Simulation summary

rhombohedral BaTiO3 [R3m], -3.6% uniaxial strain along [1-100], other dimensions held | DFT (PBE) | axial stress under uniaxial loading (tensile positive) -9.478 GPa
Au4InBi [No. 146], -1.5% strain applied along the [0001] axis | DFT-LDA | axial stress under uniaxial loading (tensile positive) -1.204 GPa